First-principles data

At the PET-OMAD-S (machine-learned potential) level, In3AlB2N6 [P31m, trigonal] (remark: doubtful: the cell and its end members may not have kept one structure) shows a mixing energy relative to InAlN2 and InBN2 in the P3m1 structure of -9.587 meV/atom.